Crystal & Symmetry & Functional & Result \\
\hline
Sr3Ag4Ga2 & C2/m & r2SCAN & mean atoms-in-molecules (AIM) charge on Sr 1.37 e; mean atoms-in-molecules (AIM) charge on Ag -0.83 e; mean atoms-in-molecules (AIM) charge on Ga -0.39 e \\
MnRh$_5$B$_2$ & Immm & r2SCAN & mean atoms-in-molecules (AIM) charge on Mn 0.80 e; mean atoms-in-molecules (AIM) charge on Rh -0.25 e; mean atoms-in-molecules (AIM) charge on B 0.22 e \\
La(BF$_4$)$_3$ & P6$_3$/m & r2SCAN & mean atoms-in-molecules (AIM) charge on La 2.50 e; mean atoms-in-molecules (AIM) charge on B 2.52 e; mean atoms-in-molecules (AIM) charge on F -0.84 e \\
LaCu$_2$Ga$_2$ & P4/nmm & r2SCAN & mean atoms-in-molecules (AIM) charge on La 1.54 e; mean atoms-in-molecules (AIM) charge on Cu -0.52 e; mean atoms-in-molecules (AIM) charge on Ga -0.24 e \\
Br₁₂V₂W & C2/m & r²SCAN+U+rVV10 & mean atoms-in-molecules (AIM) charge on V 1.62 e; mean atoms-in-molecules (AIM) charge on W 2.12 e; mean atoms-in-molecules (AIM) charge on Br -0.45 e \\
Ac$_3$Al$_2$MoO$_9$ & P$\bar{3}$m1 & r²SCAN+U & mean atoms-in-molecules (AIM) charge on Al 2.59 e; mean atoms-in-molecules (AIM) charge on Ac 2.27 e; mean atoms-in-molecules (AIM) charge on Mo 1.91 e; mean atoms-in-molecules (AIM) charge on O -1.54 e \\
Ca$_6$Mg$_5$Al$_2$Si$_{11}$O$_{36}$ & P1 & r2SCAN & mean atoms-in-molecules (AIM) charge on Ca 1.63 e; mean atoms-in-molecules (AIM) charge on Mg 1.77 e; mean atoms-in-molecules (AIM) charge on Al 2.58 e; mean atoms-in-molecules (AIM) charge on Si 3.32 e; mean atoms-in-molecules (AIM) charge on O -1.68 e \\
BaSrGeO$_4$ & P2$_1$/m & r2SCAN & mean atoms-in-molecules (AIM) charge on Ba 1.63 e; mean atoms-in-molecules (AIM) charge on Sr 1.61 e; mean atoms-in-molecules (AIM) charge on Ge 2.33 e; mean atoms-in-molecules (AIM) charge on O -1.39 e \\
Ni$_2$IrGa$_3$ & P4/mmm & r2SCAN & mean atoms-in-molecules (AIM) charge on Ni -0.33 e; mean atoms-in-molecules (AIM) charge on Ir -0.94 e; mean atoms-in-molecules (AIM) charge on Ga 0.53 e \\
Ca$_3$Ni$_3$Zn$_8$ & Immm & r2SCAN & mean atoms-in-molecules (AIM) charge on Ca 1.36 e; mean atoms-in-molecules (AIM) charge on Ni -0.50 e; mean atoms-in-molecules (AIM) charge on Zn -0.32 e \\
HfZrTi & P-6m2 & r2SCAN & mean atoms-in-molecules (AIM) charge on Hf 0.29 e; mean atoms-in-molecules (AIM) charge on Zr -0.44 e; mean atoms-in-molecules (AIM) charge on Ti 0.15 e \\
C$_{10}$H$_6$AgNO$_2$ & C2/c & r²SCAN+rVV10 & mean atoms-in-molecules (AIM) charge on Ag 0.64 e; mean atoms-in-molecules (AIM) charge on C 0.26 e; mean atoms-in-molecules (AIM) charge on O -1.23 e; mean atoms-in-molecules (AIM) charge on N -1.29 e; mean atoms-in-molecules (AIM) charge on H 0.08 e \\